Calculated properties

crystal; space group; case; method; remark; result
fluorosilicate glass (SiOF) with 7 atomic percent fluorine (model composition Si36F8O68); -; one triplet O2 molecule, deepest energy well in a single cell, centered 3 Å from the closest atom of the undisturbed matrix, with a closest O–O contact of 3.08 Å; r2SCAN on r2SCAN+rVV10 geometries; "not checked against measurements; the glass is a bond-switching model; the search can miss sites where the gas takes an electron or reacts"; ΔE_sol (free gas → dissolved state, negative if exothermic) -0.10 eV
Ti5Si3; P63/mcm; interstitial Sn; RPBE on r2SCAN geometries; "not checked against measurements; it pushes an atom of Si off its site"; heat of solution of Sn from bulk tin 1.06 eV
MoC; P-6m2; Al on Mo's site; PBEsol on r2SCAN geometries; not checked against measurements; Al impurity formation energy, referenced to bulk Al and bulk Mo 2.90 eV
interstitial Na in amorphous Si4O5N2; -; net charge 0, mean of per-cell minimum-energy sites; DFT (r2SCAN); "not checked against measurements; a learned potential made the glass; charge or spin leaves the guest in some cells"; "heat of solution relative to bulk Na -1.07 eV; solution energy relative to a free Na atom -2.15 eV"
titanium trialuminide; I4/mmm; tungsten on the aluminum site (W_Al), lowest of the nonequivalent sites, elemental-reference or zero-vacancy-energy bounds for the rich limits, equilibrium with other compounds disregarded; optB86b-vdW on r2SCAN geometries; not checked against measurements; "heat of solution of bulk tungsten at the Ti-rich limit 0.71 eV; heat of solution of bulk tungsten at the Al-rich limit 1.24 eV"
niobium; Im-3m; silicon at a substitutional site (Si_Nb); optB86b-vdW on r2SCAN geometries; not checked against measurements; heat of solution of Si from bulk silicon -1.06 eV
interstitial Ru in amorphous MgSiO3; -; net charge 0, mean of per-cell minimum-energy sites; HSE06 on r2SCAN geometries; "not checked against measurements; a learned potential made the glass; the glass settled further in some cells"; solution energy relative to a free Ru atom -1.41 eV
zirconium nitride; Fm-3m; cobalt on the nitrogen site (Co_N); PBEsol on r2SCAN geometries; not checked against measurements; solution energy of Co relative to bulk Co and N2 5.27 eV
TiSi2; Fddd; O trapped at a vacancy of Si, O next to 1 Si and 2 Ti, including the vacancy's formation, O taken from H2O with release of H2, removed Si referred to the pure element; PBEsol on rescaled r2SCAN geometries; not checked against measurements; "heat of solution without zero-point correction 2.49 eV; solution energy including r2SCAN zero-point energy 2.27 eV"
densified amorphous SiO2 network; -; one Kr atom, at the minimum-energy site of one simulation cell, centre 2.95 Å from the closest atom of the guest-free glass, closest contact Kr···O = 3.03 Å; rev-vdW-DF2 on r2SCAN+rVV10 geometries; "not checked against measurements; the glass is a bond-switching model"; ΔE_sol (free gas → dissolved state, negative if exothermic) 0.08 eV
Si32P4O74 model of phosphosilicate glass with one phosphorus atom per eight silicon atoms; -; one H2 molecule, at the minimum-energy site of one simulation cell, centre 2.97 Å from the closest atom of the guest-free glass, closest contact H···O = 2.61 Å; r2SCAN+rVV10; "not checked against measurements; the glass is a bond-switching model"; "ΔE_sol (free gas → dissolved state, negative if exothermic) -0.13 eV; ΔZPE of dissolution 0.07 eV"
molybdenum disilicide; I4/mmm; aluminum on the silicon site (Al_Si), chemical potentials bounded by the elemental phases or spontaneous vacancy formation, competing compounds not considered; RPBE on r2SCAN geometries; "not checked against measurements; may not be converged with the cell's size"; "heat of solution of bulk aluminum at the Mo-rich limit -0.65 eV; heat of solution of bulk aluminum at the Si-rich limit 0.04 eV"
amorphous sp²-BN; -; one Xe atom, at the minimum-energy site of one simulation cell, centre 2.82 Å from the closest atom of the guest-free glass, closest contact Xe···N = 3.09 Å; PBE0-D3(BJ) on r2SCAN+rVV10 geometries; "not checked against measurements; the glass is a bond-switching model"; ΔE_sol (free gas → dissolved state, negative if exothermic) 0.30 eV
a-SiCN:H with 39 at.% H (modeled as Si36N22C28H54); -; one He atom, at the minimum-energy site of one simulation cell, centre 2.45 Å from the closest atom of the guest-free glass, closest contact He···H = 2.53 Å; PBE0-D3(BJ) on r2SCAN+rVV10 geometries; "not checked against measurements; the glass is a bond-switching model"; ΔE_sol (free gas → dissolved state, negative if exothermic) -0.03 eV
intermetallic IrAl; Pm-3m; bound Cl–vacancy pair, with the vacancy on the Ir site,, Cl neighbouring 8 Al and 1 Ir, vacancy creation included, Cl from HCl precursor giving off H2, Ir removed to its elemental phase; r2SCAN+rVV10 on rescaled r2SCAN geometries; "not checked against measurements; the real crystal is probably full of vacancies, unlike this ideal one"; "heat of solution without zero-point correction 5.37 eV; solution energy including r2SCAN zero-point energy 5.36 eV"
an extra Mo atom in amorphous TaC; -; relaxed from the largest voids, mean over sites; RPBE on r2SCAN geometries; "not checked against measurements; a learned potential made the glass; the glass settled further at some sites"; heat of solution relative to bulk Mo -0.44 eV
scandium trialuminide; Pm-3m; chlorine interstitial (Cl_i), ground-state site, Cl source gas: Cl2; r2SCAN+rVV10 on rescaled r2SCAN geometries; not checked against measurements; "heat of solution without zero-point correction 3.21 eV; solution energy including r2SCAN zero-point energy 3.23 eV"
Cu; Fm-3m; interstitial I, most stable site, I takes a site of Cu and pushes that atom out, I next to 13 Cu, host Cu displaced off the lattice sites, I taken from I2 gas; DFT (r2SCAN); "not checked against measurements; the small cell strains the interstitial, raising its energy"; "heat of solution without zero-point correction 6.29 eV; dissolution energy including zero-point vibrational energy 6.31 eV"
Ru interstitial in hydrogenated amorphous silicon (a-Si:H, 10 at.% H); -; in charge state +1, EF = (E_VBM + E_CBM)/2, averaged over the most favourable site per cell; DD-PBE0 on r2SCAN geometries; "not checked against measurements; a learned potential made the glass; an electronic state is unsure; charge or spin leaves the guest in some cells; the glass settled further in some cells"; solution energy relative to a free Ru atom -6.47 eV
interstitial Tl in amorphous InGaZnO4; -; in charge state +1, EF = (E_VBM + E_CBM)/2, averaged over the most favourable site per cell; r2SCAN+rVV10 on r2SCAN geometries; "not checked against measurements; a learned potential made the glass; charge or spin leaves the guest in some cells"; "heat of solution relative to bulk Tl -1.15 eV; solution energy relative to a free Tl atom -3.50 eV"
an extra B atom in amorphous Ru50Ta50; -; relaxed from the largest voids, mean over sites; PBEsol on r2SCAN geometries; "not checked against measurements; a learned potential made the glass"; "heat of solution relative to bulk B -1.20 eV; solution energy at the saddle point of the lowest-barrier hop, relative to bulk B -0.04 eV"
interstitial Ga in amorphous InGaZnO4; -; in charge state +3, EF = (E_VBM + E_CBM)/2, averaged over the most favourable site per cell; PBEsol on r2SCAN geometries; "not checked against measurements; a learned potential made the glass"; "heat of solution relative to bulk Ga -4.03 eV; solution energy relative to a free Ga atom -7.09 eV"
platinum dialuminide; Fm-3m; bound C–vacancy pair, with the vacancy on the Pt site,, 8-fold Al-coordinated C, relative to the defect-free host, chemical potentials of diamond and pure Pt; DFT (r2SCAN); not checked against measurements; heat of solution without zero-point correction 3.87 eV
interstitial Cu in amorphous MgAl2O4; -; in charge state +2, EF = (E_VBM + E_CBM)/2, averaged over the most favourable site per cell; HSE06 on r2SCAN geometries; "not checked against measurements; a learned potential made the glass"; solution energy relative to a free Cu atom -1.09 eV